First-principles data

## Nb2W4Mo3 (space group P-3m1, no. 164)
r2SCAN+rVV10 results
remark: doubtful: it includes the strain energy of another functional's geometry
formation energy: 0.0 eV per atom

## Li4Sc3InTe8 (space group C2/m, no. 12)
SCAN results
remark: doubtful: it includes the strain energy of another functional's geometry
formation energy: -1.1 eV per atom

## Zr2Ti2Ag (space group Cmmm, no. 65)
PET-OMat-S (machine-learned potential) results
formation energy: 0.0 eV per atom

## TiNbSe4 (space group C2/m, no. 12)
DFT-HSE06 results
remark: doubtful: it includes the strain energy of another functional's geometry
formation energy: -0.8 eV per atom

## Pb2VO4 (space group I4/mmm, no. 139)
optB86b-vdW results
remark: doubtful: it includes the strain energy of another functional's geometry
formation energy: -1.8 eV per atom

## Pd3Au2AgPb2 (space group Amm2, no. 38)
DFT-HSE06 results
remark: doubtful: it includes the strain energy of another functional's geometry
formation energy: -0.2 eV per atom

## RbInAsH (space group P63mc)
r2SCAN+D3(BJ) results
remark: doubtful: it includes the strain energy of another functional's geometry
formation energy: -0.5 eV per atom

## AgBiSiSe4 (space group I-4, no. 82)
DFT-PBEsol results
formation energy: -0.3 eV per atom

## Sc2AuIn (space group P4/mmm, no. 123)
DFT-PBEsol results
formation energy: -0.7 eV per atom

## CoPtNi2Si4 (space group Amm2), Amm2 order with 50% unlike pairs
SevenNet-0 (machine-learned potential) results
remark: doubtful: it relaxed to a cell whose proportions differ from the given one's by over 8%
formation energy: -0.4 eV per atom

## Ga5Al3N6As2 (space group Cm)
PET-OMat-S (machine-learned potential) results
formation energy: -0.5 eV per atom

## AlTi2NbN4 (space group R3m, no. 160)
DFT-r2SCAN results
formation energy: -1.6 eV per atom

## Pt4NiHg (space group P4/mmm)
DFT-r2SCAN results
formation energy: 0.0 eV per atom

## Ti2WCo3AlGe2 (space group Pm, no. 6)
DFT-HSE06 results
remark: doubtful: it includes the strain energy of another functional's geometry
formation energy: -0.2 eV per atom

## ZrV2C2 (space group Immm, no. 71)
DFT-r2SCAN results
formation energy: -0.8 eV per atom

## YNaSn2S4 (space group P2/m, no. 10)
DFT-PBEsol results
formation energy: -1.1 eV per atom

## Ti2ZrSiGe5 (space group C2)
PET-OMAD-S (machine-learned potential) results
formation energy: -0.5 eV per atom

## Ru3CuGa4 (space group R-3m)
DFT-r2SCAN results
formation energy: -0.3 eV per atom

## EuCoRh4P2 (space group Immm, no. 71)
DFT-r2SCAN results
formation energy: -0.7 eV per atom

## Y4CuAg2In (space group R-3m, no. 166)
DFT-HSE06 results
remark: doubtful: it includes the strain energy of another functional's geometry
formation energy: -0.4 eV per atom

## Cs4In4Po3Te (space group Cm)
DFT-r2SCAN results
formation energy: -0.8 eV per atom

## Ti2Ta2Nb2C3 (space group C2/m, no. 12)
optB88-vdW results
remark: doubtful: it includes the strain energy of another functional's geometry
formation energy: -0.7 eV per atom

## Hf5MoC4N2 (space group C2/m, no. 12)
BEEF-vdW results
formation energy: -1.1 eV per atom

## ordered ZnTe0.4S0.2Se0.4 (space group P1, no. 1), P1 order with 61% unlike pairs
PET-OMAD-S (machine-learned potential) results
formation energy: -0.6 eV per atom

## MgGeIn2Sb2O8 (space group Cm)
BLYP results
remark: doubtful: it includes the strain energy of another functional's geometry
formation energy: -1.4 eV per atom

## Cu2CdGeSe3Te (space group Cm, no. 8)
PET-MAD-S 1.6 (machine-learned potential) results
formation energy: -0.4 eV per atom

## Sc4Cu3Pd (space group Cmmm, no. 65)
PET-OMat-S (machine-learned potential) results
formation energy: -0.4 eV per atom

## layered perovskite Sr2RuO4
SCAN results
remark: doubtful: it includes the strain energy of another functional's geometry
formation energy: -2.4 eV per atom

## ZrCo2Zn (space group Fm-3m, no. 225)
DFT-r2SCAN results
formation energy: -0.2 eV per atom

## Ti5N4 (space group R-3m, no. 166)
PET-MAD-S 1.6 (machine-learned potential) results
formation energy: -1.8 eV per atom

## Bi4As2Se3 (space group P-3m1, no. 164)
DFT (LDA) results
remark: doubtful: it includes the strain energy of another functional's geometry
formation energy: -0.2 eV per atom

## SrNiSb2O6 (space group R3)
DFT-HSE06 results
remark: doubtful: it includes the strain energy of another functional's geometry
formation energy: -1.7 eV per atom